DFT results

Formula & Symmetry & System & Method & Remark & Result \\
\hline
scheelite-type HfSiO4 & I41/a & (101) surface, ending in O over Si, O, O and HfO & r²SCAN & - & outward displacement of the outermost O atoms relative to the slab centre 0.01 angstrom \\
Ba2VO4 & No. 14 & (001) surface plane, outermost layer Ba, subsurface O & r2SCAN+U & The ionisation energy lies outside the usual range, so it may be wrong & outward displacement of the outermost Ba atoms relative to the slab centre -0.13 angstrom \\